First-principles data

With Tersoff (force field), we obtain for the (010) facet of CSi2 (C2/m, #12) (8.1 Å thick layer) a specific surface energy of 1.55 J m⁻². Calculations on the (001) facet of ReSTe (F-43m, #216) (5.1 Å thick layer) with PBE yield a specific surface energy of 0.51 J m⁻². Calculations on the (10-10) facet of ZrHf2C3 (P-3m1, #164) (8.5 Å thick layer) with PBE (remark: doubtful: it includes the strain energy of another functional's geometry) yield a specific surface energy of 3.93 J m⁻². Calculations on the (001) surface of MgTa2O6 (P42/mnm) (9.3 Å film) with PBE yield a specific surface energy of 1.83 J m⁻².